DFT results

With PBEsol, we obtain for zinc-blende AlAs (F-43m) (+2% biaxial strain in the (111) plane) a min. optical phonon freq. at Γ (imag. as negative) of 338.6 cm-1, an ε∞ (isotropic average) of 9.785, a n_avg (long-wavelength limit, mean over directions) of 3.128 and a Δn (ne − no) of -0.042. Measurements on unstrained AlAs (F-43m) find a refractive index of 2.97 (300 K). Measurements on unstrained AlAs (zincblende, F-43m) find an electronic permittivity of 8.16.
Calculations on tetragonal MoPtNi2 (#119) with EAM (force field) yield a min. optical phonon freq. at Γ (imag. as negative) of 132.7 cm-1.
With PBEsol, we obtain for orthorhombic Co4Ni (#71) a min. optical phonon freq. at Γ (imag. as negative) of 122.7 cm-1.
Calculations on tetragonal BaCa2LaNi (#123) with PBEsol yield a min. optical phonon freq. at Γ (imag. as negative) of 42.28 cm-1.
Calculations on monoclinic SrLi2GeS2Se2 (#5) ((001) biaxial strain, ε = -1%) with r2SCAN yield a min. optical phonon freq. at Γ (imag. as negative) of 86.60 cm-1, an ε∞ (isotropic average) of 4.941 and a n_avg (long-wavelength limit, mean over directions) of 2.223.
Calculations on tetragonal TaMoVCrC2 (#99) with PBEsol yield a min. optical phonon freq. at Γ (imag. as negative) of 145.1 cm-1.
With PBEsol, we obtain for tetragonal CaMg2Zn3 (#123) a min. optical phonon freq. at Γ (imag. as negative) of 88.01 cm-1.
Calculations on triclinic SiGeO4 (#1) (at a pressure of 4 GPa) with r2SCAN yield a min. optical phonon freq. at Γ (imag. as negative) of 80.26 cm-1.
Calculations on orthorhombic niobium (#70) ((010) biaxial strain, ε = +1.5%) with HSE06 yield a min. optical phonon freq. at Γ (imag. as negative) of 52.44 cm-1.
With PET-OMAD-S (machine-learned potential), we obtain for cubic Li3Tl (#225) a min. optical phonon freq. at Γ (imag. as negative) of 184.3 cm-1.
With r2SCAN, we obtain for Ge3Si11 (R3m) a min. optical phonon freq. at Γ (imag. as negative) of 55.99 cm-1, an average lattice thermal conductivity at 300 K of 68.46 W/m-K, a κ_lat ⊥ c at 300 K of 77.92 W/m-K, a c-axis κ_lat at 300 K of 49.52 W/m-K and a κl,avg (300 K, no isotope scattering) of 77.33 W/m-K.
With PBEsol, we obtain for cubic RhRuAl2 (#225) (cell parameters taken from RhCoAl2) a min. optical phonon freq. at Γ (imag. as negative) of 245.8 cm-1.
Calculations on defect chalcopyrite cobalt thiogallate with MACE-MPA-0 (machine-learned potential) yield a min. optical phonon freq. at Γ (imag. as negative) of 113.0 cm-1.
With PET-MAD-S 1.6 (machine-learned potential), we obtain for monoclinic Ga2Al4N3As3 (#8) (+0.8% strain applied along the [100] axis) a min. optical phonon freq. at Γ (imag. as negative) of 53.52 cm-1.
With PBEsol, we obtain for Zn7S2Se2Te3 (R3m) a min. optical phonon freq. at Γ (imag. as negative) of 25.46 cm-1, an average lattice thermal conductivity at 300 K of 7.698 W/m-K, a κ_lat ⊥ c at 300 K of 8.228 W/m-K, a c-axis κ_lat at 300 K of 6.637 W/m-K and a κl,avg (300 K, no isotope scattering) of 7.934 W/m-K.
Calculations on TaMoIr2 (Cmmm) with PET-OMAD-S (machine-learned potential) yield a min. optical phonon freq. at Γ (imag. as negative) of 103.4 cm-1.
With r2SCAN, we obtain for orthorhombic CaPd2 (#74) a min. optical phonon freq. at Γ (imag. as negative) of 50.51 cm-1.
Calculations on tetragonal Ge2SSe (#141) with PET-MAD-S 1.6 (machine-learned potential) yield a min. optical phonon freq. at Γ (imag. as negative) of -140.8 cm-1.
Calculations on trigonal Mg2STe (#156) with GAM yield a min. optical phonon freq. at Γ (imag. as negative) of 34.40 cm-1.
With PET-OMat-S+D3(BJ) (machine-learned potential), we obtain for hexagonal CsKLa2O4 (#187) a min. optical phonon freq. at Γ (imag. as negative) of 34.49 cm-1, an average lattice thermal conductivity at 300 K of 3.830 W/m-K, a κ_lat ⊥ c at 300 K of 4.939 W/m-K, a c-axis κ_lat at 300 K of 1.614 W/m-K and a κl,avg (300 K, no isotope scattering) of 3.838 W/m-K.
With r2SCAN, we obtain for rhombohedral Ba2LaNbO6 (#148) ((0001) biaxial strain, ε = +1.6%) a min. optical phonon freq. at Γ (imag. as negative) of 63.90 cm-1, an ε∞ (isotropic average) of 4.485, a n_avg (long-wavelength limit, mean over directions) of 2.118 and a Δn (ne − no) of -0.027.
With PBEsol, we obtain for post-perovskite calcium stannate a min. optical phonon freq. at Γ (imag. as negative) of 84.55 cm-1, an average lattice thermal conductivity at 300 K of 10.91 W/m-K and a κl,avg (300 K, no isotope scattering) of 11.09 W/m-K. When CaSnO3 (Pnma) is measured, the thermal conductivity is 0.0327 W/(cm K) (318.7 K, specimen density 5.08 g/cm3, 0.57% water absorption).
With MACE-MPA-0 (machine-learned potential), we obtain for In2Ga3AsBi4 (R3m) a min. optical phonon freq. at Γ (imag. as negative) of 19.35 cm-1.
Calculations on La2ZrTaGe2 (Immm) (on the lattice of La2HfZrGe2) with PBEsol yield a min. optical phonon freq. at Γ (imag. as negative) of 66.25 cm-1.
With PBEsol, we obtain for orthorhombic W2Mo2Ir3Pt (#35) a min. optical phonon freq. at Γ (imag. as negative) of 103.5 cm-1, a λe-ph of 0.313 and an average distance an electron travels between collisions at 300 K of 10.04 nm.
With r2SCAN, we obtain for monoclinic ZnN6 (#5) a min. optical phonon freq. at Γ (imag. as negative) of 54.67 cm-1.
Calculations on tetragonal Ca2CdZnO4 (#121) with PET-OMat-S (machine-learned potential) (remark: doubtful: it relaxed to a cell whose proportions differ from the given one's by over 8%) yield a min. optical phonon freq. at Γ (imag. as negative) of 107.7 cm-1.
Calculations on tetragonal CsMg4PAs2 (#123) (at a pressure of 4.5 GPa) with vdW-DF-cx yield a min. optical phonon freq. at Γ (imag. as negative) of 78.05 cm-1.
With r2SCAN, we obtain for In2Al3P5 (I-4m2) a min. optical phonon freq. at Γ (imag. as negative) of 61.11 cm-1.
With r2SCAN, we obtain for In2AlGaP2Sb2 (Cm) a min. optical phonon freq. at Γ (imag. as negative) of 43.84 cm-1.
With PBEsol, we obtain for chalcopyrite ZnSiAs2 (I-42d) (at 1 GPa) a min. optical phonon freq. at Γ (imag. as negative) of 70.65 cm-1.
Calculations on rhombohedral Zn5S2Se2Te (#160) with PET-OMat-S+D3(BJ) (machine-learned potential) yield a min. optical phonon freq. at Γ (imag. as negative) of 31.78 cm-1, an average lattice thermal conductivity at 300 K of 7.043 W/m-K, a κ_lat ⊥ c at 300 K of 8.338 W/m-K, a c-axis κ_lat at 300 K of 4.455 W/m-K and a κl,avg (300 K, no isotope scattering) of 7.287 W/m-K.